formula; symmetry; case; theory; Bader charge of P (ground state) [e]
4H-SiC; P6₃mc, No. 186; P–P complex (P_C–P_Si), 4H polytype, charge 0, on the C site with 4 Si at 1.88 to 1.90 Å and the Si site with 4 C at 1.88 to 1.89 Å, atom: P with 3 Si at 2.14 to 2.15 Å and 1 P at 2.40 Å, part of the defect; DFT (r2SCAN); -1.76